NaZnGa in Imm2 was studied in linear response in r2SCAN, where its electron-phonon interaction constant λ equals 0.385.

Within linear response in r2SCAN, Au6YSi2 in P4/mmm is found to have an electron-phonon interaction constant λ of 0.54.

Ti4MgN5 in Immm was studied in linear response in PBEsol, where its electron-phonon interaction constant λ equals 0.59.

Within linear response in PBEsol, Zn6Ba2Ge3 in P-62m is found to have an electron-phonon interaction constant λ of 0.52.

Sc3ZrN3 in C2/m (spin-orbit: if heavy) was studied in linear response in r2SCAN, where its electron-phonon interaction constant λ equals 0.35.

MnP-type MoAs in Pnma was studied in linear response in r2SCAN, where its electron-phonon interaction constant λ equals 0.49.

Within linear response in PBEsol, anti-CdI2-type Ti2O in P-3m1 is found to have an electron-phonon interaction constant λ of 0.27.

Al2Ca3GeAs in Imm2 (spin-orbit: if heavy) was studied in linear response in r2SCAN, where its electron-phonon interaction constant λ equals 0.81.

Ni4ZrP2 in P42/mnm was studied in linear response in r2SCAN, where its electron-phonon interaction constant λ equals 0.43.

Within linear response in r2SCAN, Rh4Sc3Li in R-3m is found to have an electron-phonon interaction constant λ of 0.13.

Within linear response in r2SCAN, PtHo in Pnma is found to have an electron-phonon interaction constant λ of 0.28.

Cu2Ba3Li5 in P4/mbm was studied in linear response in r2SCAN, where its electron-phonon interaction constant λ equals 0.30.

SrCaZn3 in Cmcm (spin-orbit: if heavy) was studied in linear response in r2SCAN, where its electron-phonon interaction constant λ equals 0.59.

Within linear response in r2SCAN, Pd2CuBe in P4/mmm is found to have an electron-phonon interaction constant λ of 0.15.

Within linear response in r2SCAN, Ti5ON4 in Immm is found to have an electron-phonon interaction constant λ of 1.18.

Within linear response in r2SCAN, Al4ZnNi in P4/mcc (spin-orbit: if heavy) is found to have an electron-phonon interaction constant λ of 0.48.